Formula; Case; Functional; Remark; ΔBE of Hf 4f (reference: mean line inside monoclinic HfO2, defect absent) [eV]
monoclinic-phase (001) HfO2 on top of a-SiO2; "Hf atom (bonded to 6 O at 2.04 to 2.17 Å; 2.2 Å from the defect's centre; 6.2 Å into the monoclinic HfO2 from the other interface) at an O vacancy (charge +1; spin moment 1 μB; 5.9 Å into the monoclinic HfO2 from the interface) in a stack"; HSE06 ΔSCF; "atoms' shifts narrowly missed their lab check; one small model of the interface; the mean of any spin-split line; includes a move of the unpaired electrons, which photoemission may not show; the frozen core made Hf's shifts 21% too large in test molecules"; 0.04